With r2SCAN, we obtain for a Ga atom (bonded to 4 O at 1.82 to 1.91 Å) in reduced-density amorphous InGaZnO<sub>4</sub> (ρ = 5.24 g cm⁻³) (pristine, quenched model 2) (remark: such values missed their lab check; a learned potential made the glass) a ⁷¹Ga quadrupolar coupling constant C_Q of 16.1 MHz and a quadrupolar asymmetry parameter η<sub>Q</sub> of 0.12. With r2SCAN, we obtain for a Ga atom (bonded to 4 O; 2.92 Å from the defect) at interstitial H (charge -1; as H on metal; nearest metals Zn at 1.6 Å, Zn at 1.8 Å, Zn at 2.6 Å, Ga at 2.9 Å and Zn at 3.2 Å) in amorphous Ga-Zn oxide (Ga:Zn = 1:5) (remark: such values missed their lab check; a learned potential made the glass; usually not the lowest form at this charge) a ⁷¹Ga quadrupolar coupling constant C_Q of -17.2 MHz and a quadrupolar asymmetry parameter η<sub>Q</sub> of 0.87. With HSE06 on r2SCAN geometries, we obtain for a Ga atom (bonded to 4 O; 3.75 Å from the defect) at interstitial H (charge -1; as a hydroxyl; nearest metals Zn at 2.4 Å, Zn at 2.5 Å, Zn at 2.6 Å, In at 2.8 Å and Zn at 3.1 Å) in amorphous indium gallium zinc oxide with an atomic ratio of In:Ga:Zn = 1:1:2 (remark: such values missed their lab check; a learned potential made the glass; it may ionize in a larger cell; metals trap two of the electrons, and in HSE06 such forms are almost never as stable as charge +1) a ⁷¹Ga quadrupolar coupling constant C_Q of -18.1 MHz. Calculations on a Ga atom (with a share of the trapped electrons; neighbours O at 1.98, 1.99 and 2.02 Å; nearest metal Zn at 2.50 Å; 1.62 Å from the defect) at an O vacancy holding one H (charge -1; as H on metal; the missing O was bonded to 1 In, 1 Ga and 2 Zn; nearest metals Zn at 1.4 Å, Ga at 1.6 Å, Zn at 2.3 Å, In at 2.4 Å and Ga at 3.4 Å) in amorphous indium gallium zinc oxide with an atomic ratio of In:Ga:Zn = 1:3:2 with HSE06 on r2SCAN geometries (remark: such values missed their lab check; a learned potential made the glass; it may ionize in a larger cell; metals trap two of the electrons, and in HSE06 such forms are almost never as stable as charge +1) yield a ⁷¹Ga quadrupolar coupling constant C_Q of -28.4 MHz and a quadrupolar asymmetry parameter η<sub>Q</sub> of 0.63.